| Formula | Case | Functional | Remark | Result |
|---|---|---|---|---|
| interface between Mo(110) and NbN(001) | - | r²SCAN+rVV10 | - | W$_{sep}$ 3.30 J m⁻²; work of adhesion (capped at twice the metal surface energy) 3.30 J m⁻²; equilibrium contact angle 91 degrees; vertical distance across the interface 2.07 Å |
| CaHf/amorphous HfO$_2$ interface | - | DFT-r2SCAN | a learned potential made the glass; this method failed a lab check: effective work function on HfO₂ | effective work function of the metal on the dielectric 3.257 eV |
| P-3m1 SrMg2N2(10-11) on P3121 B2O3(01-11) | - | r²SCAN+rVV10 with HSE06 band edges | - | valence band lineup (SrMg$_2$N$_2$ measured from B$_2$O$_3$) 4.37 eV; conduction band lineup (SrMg$_2$N$_2$ measured from B$_2$O$_3$) -1.20 eV |
| R-3m YOF(0001) on F-43m AlP(111)A | - | r²SCAN+rVV10 | - | W$_{sep}$ 1.18 J m⁻²; minimum distance across the interface d$_{min}$ 1.87 Å; interfacial dipole shift -1.17 eV |
| PtBi–6H-SiC(000-1) interface | - | r²SCAN with HSE06 band edges | this method failed its lab check | Schottky barrier Φ$_n$ 1.12 eV; Schottky barrier Φ$_p$ 1.79 eV |
| I-42d MgGeP2(101) on P63mc BeO(10-10) | - | r²SCAN+rVV10 | - | W$_{sep}$ 0.80 J m⁻²; minimum distance across the interface d$_{min}$ 2.06 Å; interfacial dipole shift 1.06 eV |
| V$_2$AlC(0001)/BiAlO$_3$(11-20) interface | - | r²SCAN+rVV10 | this method failed a lab check: work of separation | W$_{sep}$ 3.75 J m⁻² |
| Fd-3m Si(111) on C2/c GdNbO4(22-1) | - | r²SCAN+rVV10 with HSE06 band edges | 4f levels left out | valence band lineup (Si measured from GdNbO$_4$) 4.31 eV; conduction band lineup (Si measured from GdNbO$_4$) 0.24 eV |
| interface between Cu(111) and GaN(10−10) | - | r²SCAN+rVV10 | - | vertical distance across the interface 2.06 Å |
| Be on Ga2AsSb(001) | - | DFT-r2SCAN | - | specific interfacial energy 1.43 J m⁻² |
| Ge in place of Si at the interface of SiO2 on Si(001), graded model | 1.69×10¹⁴ per cm² | DFT-r2SCAN | energies inside the oxide are probably several eV too high; an idealized interface; this method failed its lab check | relative energy E$_{rel}$ on an interior Si lattice site (main interface site taken as zero) 0.07 eV; relative energy ΔE (Si site, Si atomic layer 6, main interface site = 0) 0.07 eV; substitutional impurity energy in the third atomic plane of silicon, referenced to the principal interface site 0.05 eV; substitutional impurity energy in the first atomic plane of silicon, referenced to the principal interfacial site 0.84 eV; energy at the substitutional site in the second Si atomic layer relative to the main interface site 0.00 eV; energy for Si-site substitution in the SiO$_2$ interior with respect to the main interfacial site 3.92 eV |
| I4/mcm Fe2B(001) on Fm-3m RbI(100) | - | r²SCAN+rVV10 with HSE06 band edges | this method failed a lab check: a barrier's change between two metals on one substrate | Schottky barrier Φ$_n$ 3.53 eV; Schottky barrier Φ$_p$ 1.08 eV |
| TiSb$_2$(101)/GaAs(110) interface | - | r²SCAN+rVV10 | this method failed a lab check: work of separation | W$_{sep}$ 0.97 J m⁻² |
| interface between Pt(001) and BaO-ended BaSnO$_3$(001) | - | r²SCAN+rVV10 | - | vertical distance across the interface 2.54 Å |
| InAs/In$_{0.5}$Ga$_{0.5}$P$_{0.375}$Sb$_{0.625}$ heterojunction grown on InAs(110) | - | HSE06 with spin–orbit coupling | - | conduction band lineup (In$_{0.5}$Ga$_{0.5}$P$_{0.375}$Sb$_{0.625}$ measured from InAs) 0.647 eV; valence band lineup (InAs measured from In$_{0.5}$Ga$_{0.5}$P$_{0.375}$Sb$_{0.625}$) -0.368 eV; theoretical bandgap of InAs 0.300 eV; theoretical bandgap of In$_{0.5}$Ga$_{0.5}$P$_{0.375}$Sb$_{0.625}$ 0.578 eV |
| ZrN(100)/Al$_4$SiC$_4$(10-10) interface | - | r²SCAN+rVV10 | this method failed a lab check: work of separation | W$_{sep}$ 2.08 J m⁻² |